Computed values

Task: estimate the ωB97M-V without VV10//ωB97X-D3(BJ) result for gaseous Ir(CO)(CNMe) (name: carbonyl(methyl isocyanide)iridium) (remark: not checked against measurements).
Answer: isotropic static electronic polarizability 15.1 Å3

Q: What does ωB97M-V without VV10//ωB97X-D3(BJ) give for gaseous RuF(CO) (name: carbonylfluororuthenium) (remark: not checked against measurements)?
A: The isotropic static electronic polarizability is 7.62 Å3.